gaseous TiCl2(NMe2)2, name: dichlorobis(dimethylamido)titanium / B2GP-PLYP-D3(BJ)//ωB97X-D3(BJ) (remark: not checked against measurements; spin-contaminated) / adiabatic ionization energy 8.22 eV
Cu (Fm-3m), W on Cu's site / optB86b-vdW on r2SCAN geometries (remark: not checked against measurements) / solution energy (against bulk W) 2.10 eV
Na-substituted wurtzite Zn0.67Mg0.33O, 4.17% on cation sites, with 2.08% of O sites vacant to compensate, stress-free, one quasi-random Zn30Mg16Na2O47 cell, uniform polarization reversal through the layered hexagonal structure / r2SCAN+rVV10 / volume per cation site (at the transition state) 22.90 Å³ / c/a ratio (at the transition state) 1.356 / theoretical band gap (at the transition state) 1.89 eV
the reaction SiCl2N(CH3)2* → N(CH3)2* + SiCl2* on Si-terminated NiSi2(111) / optB88-vdW//rev-vdW-DF2 (remark: the same calculation in rev-vdW-DF2 missed its lab check) / activation barrier from the adsorbed reactant 0.54 eV
gas-phase silylation reaction AlH(CH3)2 + SiH2Cl2 → Al(SiHCl2)(CH3)2 + H2 / PW6B95-D3(BJ)//ωB97X-D3(BJ) (remark: not checked against measurements) / reaction enthalpy at 298 K 1.6 kJ/mol
regular carbon-carbon bond close to the polar-face 4H-SiC/SiO2 interface in model 4, 1.1 Å into the 4H-SiC from interface 1, the Si face, (0001), of 4H-SiC against SiO2, total charge 0, reaction: C-C + H2O → C-OH + H-C / HSE06 + transition-state theory with a kT/h prefactor (remark: one path at one site in one model; not checked against measurements) / log10 of the zero-point-corrected forward rate per second (at 125 °C) -30.9 / log10 of the zero-point-corrected forward rate per second (at 400 °C) -12.8 / log10 of the zero-point-corrected reverse rate per second (at 125 °C) -11.1 / log10 of the zero-point-corrected reverse rate per second (at 400 °C) -1.1
amorphous In2O3, In atom (bonded to 6 O; 2.87 Å from the defect) at interstitial H (charge -1; as a hydroxyl; nearest metals In at 2.9 Å, In at 2.9 Å, In at 2.9 Å, In at 3.0 Å and In at 3.0 Å) / HSE06 on r2SCAN geometries (remark: such values missed their lab check, which had only other elements; a learned potential made the glass; it may ionize in a larger cell; metals trap two of the electrons, and in HSE06 such forms are almost never as stable as charge +1; includes a lasting rearrangement of the glass) / quadrupole coupling C_Q of ¹¹⁵In 221 MHz
beta-Ga2O3 (C2/m), titanium incorporated on the gallium sublattice, in its lowest form at each charge / HSE06 hybrid DFT (remark: not checked against measurements) / relaxation volume (charge 0) 3.4 Å³